Crystal  Space group  Functional  Remark  Shear modulus (Hill average) [GPa]  Young's modulus (Hill average) [GPa]  Elastic constant C11 [GPa]  Elastic constant C12 [GPa]  Elastic constant C13 [GPa]  Elastic constant C33 [GPa]
MnNiPdS₆  No. 149  rVV10  not the ground state; doubtful: it relaxed to a cell whose proportions differ from the given one's by over 8%  26.45  67.86  156.3  50.89  30.77  41.18
Mg₅Ti₃  No. 139  PET-OMAD-S (machine-learned potential)  -  23.22  61.72  67.49  60.88  50.39  84.03
Ga₄AlP₂As₃  No. 160  PET-OMat-S (machine-learned potential)  -  41.67  103.3  128.9  39.05  30.37  138.7
Ti2InO  P63/mmc  MACE-MPA-0 (machine-learned potential)  -  54.12  142.8  171.5  75.69  123.1  263.5